DFT results

r2SCAN+rVV10 predicts that C5H12ClN (space group P21/c) has an electron occupation of the 2p subshell per carbon atom of 3.0, a mean energy of the filled carbon 2p states measured from the valence band edge of -4.30 eV, an electron occupation of the 1s subshell per hydrogen atom of 0.6, a mean energy of the filled hydrogen 1s states measured from the valence band edge of -5.01 eV, an electron occupation of the 2p subshell per nitrogen atom of 3.9 and a mean energy of the filled nitrogen 2p states measured from the valence band edge of -7.25 eV. r²SCAN predicts that VRhPdAu (space group P4mm) has an electron occupation of the 3d subshell per vanadium atom of 3.7, a centroid of the occupied V 3d PDOS (E_F = 0) of -2.31 eV, an electron occupation of the 4d subshell per rhodium atom of 8.3, a centroid of the occupied Rh 4d PDOS (E_F = 0) of -2.89 eV, an electron occupation of the 4d subshell per palladium atom of 9.3 and a centroid of the occupied Pd 4d PDOS (E_F = 0) of -3.17 eV. r2SCAN+rVV10 gives C6H10N3O11P2Tb (space group C2/c) an electron occupation of the 5d subshell per terbium atom of 1.2, a mean energy of the filled terbium 5d states measured from the valence band edge of -4.04 eV, an electron occupation of the 2p subshell per carbon atom of 2.6, a mean energy of the filled carbon 2p states measured from the valence band edge of -5.25 eV, an electron occupation of the 3p subshell per phosphorus atom of 1.3 and a mean energy of the filled phosphorus 3p states measured from the valence band edge of -5.23 eV. r²SCAN predicts that Pt2AgSn (space group Fm-3m) has an electron occupation of the 5p subshell per tin atom of 2.8 and a centroid of the occupied Sn 5p PDOS (E_F = 0) of -4.61 eV. r²SCAN predicts that YZrGe4 (space group Amm2) has an electron occupation of the 4p subshell per germanium atom of 2.7 and a centroid of the occupied Ge 4p PDOS (E_F = 0) of -3.03 eV. r²SCAN predicts that Ca3Sn5 (space group Cmcm) has an electron occupation of the 5s subshell per tin atom of 1.6, a centroid of the occupied Sn 5s PDOS (E_F = 0) of -7.10 eV, an electron occupation of the 5p subshell per tin atom of 3.1 and a centroid of the occupied Sn 5p PDOS (E_F = 0) of -2.58 eV. r²SCAN gives BaNi2Ge (space group Pmmn) an electron occupation of the 4p subshell per germanium atom of 3.6 and a centroid of the occupied Ge 4p PDOS (E_F = 0) of -3.39 eV. r²SCAN predicts that Cr2RuIr5 (space group Amm2) has an electron occupation of the 3d subshell per chromium atom of 5.1, a centroid of the occupied Cr 3d PDOS (E_F = 0) of -2.43 eV, an electron occupation of the 4d subshell per ruthenium atom of 7.2, a centroid of the occupied Ru 4d PDOS (E_F = 0) of -3.27 eV, an electron occupation of the 5d subshell per iridium atom of 7.8 and a centroid of the occupied Ir 5d PDOS (E_F = 0) of -3.94 eV. r²SCAN predicts that HfTi2AlN (space group Cmcm) has an electron occupation of the 5d subshell per hafnium atom of 2.9, a centroid of the occupied Hf 5d PDOS (E_F = 0) of -2.36 eV, an electron occupation of the 3d subshell per titanium atom of 2.8, a centroid of the occupied Ti 3d PDOS (E_F = 0) of -1.84 eV, an electron occupation of the 3p subshell per aluminum atom of 2.5 and a centroid of the occupied Al 3p PDOS (E_F = 0) of -2.39 eV. r²SCAN predicts that CaScPt2Ga2 (space group P-3m1) has an electron occupation of the 4p subshell per gallium atom of 2.5 and a centroid of the occupied Ga 4p PDOS (E_F = 0) of -2.75 eV. r²SCAN predicts that CaNi2SiAs (space group I4mm) has an electron occupation of the 4p subshell per arsenic atom of 4.1 and a centroid of the occupied As 4p PDOS (E_F = 0) of -4.17 eV. r²SCAN predicts that SrCu4Sn2 (space group I4/mcm) has an electron occupation of the 3d subshell per copper atom of 9.8, a centroid of the occupied Cu 3d PDOS (E_F = 0) of -3.24 eV, an electron occupation of the 5s subshell per tin atom of 1.6, a centroid of the occupied Sn 5s PDOS (E_F = 0) of -7.91 eV, an electron occupation of the 5p subshell per tin atom of 3.6 and a centroid of the occupied Sn 5p PDOS (E_F = 0) of -3.06 eV. r²SCAN gives WNiPt2 (space group Pmmm) an electron occupation of the 5d subshell per tungsten atom of 4.9, a centroid of the occupied W 5d PDOS (E_F = 0) of -3.60 eV, an electron occupation of the 3d subshell per nickel atom of 8.9, a centroid of the occupied Ni 3d PDOS (E_F = 0) of -1.57 eV, an electron occupation of the 5d subshell per platinum atom of 8.8 and a centroid of the occupied Pt 5d PDOS (E_F = 0) of -4.49 eV. r²SCAN predicts that HfFe2P2 (space group P-3m1) has an electron occupation of the 5d subshell per hafnium atom of 3.2, a centroid of the occupied Hf 5d PDOS (E_F = 0) of -3.54 eV, an electron occupation of the 3d subshell per iron atom of 6.9, a centroid of the occupied Fe 3d PDOS (E_F = 0) of -2.55 eV, an electron occupation of the 3p subshell per phosphorus atom of 3.8 and a centroid of the occupied P 3p PDOS (E_F = 0) of -4.92 eV. r²SCAN predicts that ZnGaAsS (space group R3m) has an electron occupation of the 3d subshell per zinc atom of 10, a mean energy of the filled zinc 3d states measured from the valence band edge of -7.09 eV, an electron occupation of the 4s subshell per gallium atom of 1.0, a mean energy of the filled gallium 4s states measured from the valence band edge of -7.24 eV, an electron occupation of the 4p subshell per gallium atom of 1.8 and an electron occupation of the 4s subshell per arsenic atom of 1.5. r²SCAN gives Zr4SiAs (space group P4/mcc) an electron occupation of the 4d subshell per zirconium atom of 3.1, a centroid of the occupied Zr 4d PDOS (E_F = 0) of -1.76 eV, an electron occupation of the 3p subshell per silicon atom of 3.0, a centroid of the occupied Si 3p PDOS (E_F = 0) of -3.12 eV, an electron occupation of the 4s subshell per arsenic atom of 1.5 and a centroid of the occupied As 4s PDOS (E_F = 0) of -12.13 eV. r²SCAN gives NaAcO2 (space group I41/amd) an electron occupation of the 6d subshell per actinium atom of 1.2, a mean energy of the filled actinium 6d states measured from the valence band edge of -1.82 eV, an electron occupation of the 5f subshell per actinium atom of 0.5, a mean energy of the filled actinium 5f states measured from the valence band edge of -1.25 eV, an electron occupation of the 2p subshell per oxygen atom of 4.8 and a mean energy of the filled oxygen 2p states measured from the valence band edge of -1.33 eV. r²SCAN predicts that ZnBeSe2 (space group Cm) has an electron occupation of the 3d subshell per zinc atom of 10, a mean energy of the filled zinc 3d states measured from the valence band edge of -6.51 eV, an electron occupation of the 4p subshell per selenium atom of 4.8 and a mean energy of the filled selenium 4p states measured from the valence band edge of -2.75 eV. r²SCAN predicts that MgGa2SiAs4 (space group I-42m) has an electron occupation of the 4s subshell per gallium atom of 1.1, a mean energy of the filled gallium 4s states measured from the valence band edge of -6.90 eV, an electron occupation of the 4p subshell per gallium atom of 1.9, an electron occupation of the 3p subshell per silicon atom of 2.4, an electron occupation of the 4s subshell per arsenic atom of 1.5 and a mean energy of the filled arsenic 4s states measured from the valence band edge of -10.73 eV. r²SCAN predicts that Pt4CuZn8 (space group Pmm2) has an electron occupation of the 5d subshell per platinum atom of 9.3, a centroid of the occupied Pt 5d PDOS (E_F = 0) of -3.61 eV, an electron occupation of the 3d subshell per copper atom of 9.8, a centroid of the occupied Cu 3d PDOS (E_F = 0) of -3.20 eV, an electron occupation of the 3d subshell per zinc atom of 10 and a centroid of the occupied Zn 3d PDOS (E_F = 0) of -7.69 eV. r²SCAN gives double perovskite Ba2MgUO6 an electron occupation of the 2p subshell per oxygen atom of 4.9 and a mean energy of the filled oxygen 2p states measured from the valence band edge of -1.80 eV. r²SCAN gives La2AgGa10 (space group I4/mmm) an electron occupation of the 4s subshell per gallium atom of 1.0, a centroid of the occupied Ga 4s PDOS (E_F = 0) of -6.88 eV, an electron occupation of the 4p subshell per gallium atom of 2.1 and a centroid of the occupied Ga 4p PDOS (E_F = 0) of -3.73 eV. r²SCAN predicts that Sr2YCu2GaO7 (space group Ima2) has an electron occupation of the 4d subshell per yttrium atom of 1.2, a mean energy of the filled yttrium 4d states measured from the valence band edge of -3.93 eV, an electron occupation of the 3d subshell per copper atom of 9.2, a mean energy of the filled copper 3d states measured from the valence band edge of -2.71 eV, an electron occupation of the 4s subshell per gallium atom of 0.5 and a mean energy of the filled gallium 4s states measured from the valence band edge of -6.04 eV. r²SCAN predicts that TaNb2Mo5 (space group I4/mmm) has an electron occupation of the 5d subshell per tantalum atom of 3.9, a centroid of the occupied Ta 5d PDOS (E_F = 0) of -2.32 eV, an electron occupation of the 4d subshell per niobium atom of 4.2, a centroid of the occupied Nb 4d PDOS (E_F = 0) of -2.23 eV, an electron occupation of the 4d subshell per molybdenum atom of 5.2 and a centroid of the occupied Mo 4d PDOS (E_F = 0) of -2.29 eV. r²SCAN gives BaRhInSn (space group R3m) an electron occupation of the 5p subshell per indium atom of 2.2, a centroid of the occupied In 5p PDOS (E_F = 0) of -2.52 eV, an electron occupation of the 5s subshell per tin atom of 1.4, a centroid of the occupied Sn 5s PDOS (E_F = 0) of -7.44 eV, an electron occupation of the 5p subshell per tin atom of 2.9 and a centroid of the occupied Sn 5p PDOS (E_F = 0) of -2.66 eV. r²SCAN gives Y2AuIn8 (space group P4/mmm) an electron occupation of the 5p subshell per indium atom of 2.0 and a centroid of the occupied In 5p PDOS (E_F = 0) of -3.41 eV. r²SCAN gives Ta4NbMo3 (space group Pmmm) an electron occupation of the 5d subshell per tantalum atom of 3.9, a centroid of the occupied Ta 5d PDOS (E_F = 0) of -1.95 eV, an electron occupation of the 4d subshell per niobium atom of 4.3, a centroid of the occupied Nb 4d PDOS (E_F = 0) of -1.80 eV, an electron occupation of the 4d subshell per molybdenum atom of 5.3 and a centroid of the occupied Mo 4d PDOS (E_F = 0) of -1.95 eV. r2SCAN+rVV10 gives antifluorite sodium telluride an electron occupation of the 5s subshell per tellurium atom of 1.8, a mean energy of the filled tellurium 5s states measured from the valence band edge of -9.20 eV, an electron occupation of the 5p subshell per tellurium atom of 5.3 and a mean energy of the filled tellurium 5p states measured from the valence band edge of -0.72 eV. r²SCAN predicts that ScPd6Ga2 (space group C2/m) has an electron occupation of the 3d subshell per scandium atom of 1.7, a centroid of the occupied Sc 3d PDOS (E_F = 0) of -2.89 eV, an electron occupation of the 4d subshell per palladium atom of 9.3, a centroid of the occupied Pd 4d PDOS (E_F = 0) of -3.04 eV, an electron occupation of the 4s subshell per gallium atom of 1.2 and a centroid of the occupied Ga 4s PDOS (E_F = 0) of -7.19 eV. r²SCAN predicts that LuTc2 (space group P63/mmc) has an electron occupation of the 5d subshell per lutetium atom of 2.2, a centroid of the occupied Lu 5d PDOS (E_F = 0) of -2.18 eV, an electron occupation of the 4f subshell per lutetium atom of 14, a centroid of the occupied Lu 4f PDOS (E_F = 0) of -4.19 eV, an electron occupation of the 4d subshell per technetium atom of 6.1 and a centroid of the occupied Tc 4d PDOS (E_F = 0) of -2.53 eV. r2SCAN+rVV10 gives C11H9BrN2O2 (space group P-1) an electron occupation of the 2p subshell per nitrogen atom of 3.6, a mean energy of the filled nitrogen 2p states measured from the valence band edge of -4.70 eV, an electron occupation of the 4p subshell per bromine atom of 5.1 and a mean energy of the filled bromine 4p states measured from the valence band edge of -2.55 eV. r²SCAN gives Sr2Ir2Zn3 (space group C2/m) an electron occupation of the 5d subshell per iridium atom of 8.7, a centroid of the occupied Ir 5d PDOS (E_F = 0) of -2.16 eV, an electron occupation of the 3d subshell per zinc atom of 10 and a centroid of the occupied Zn 3d PDOS (E_F = 0) of -7.23 eV.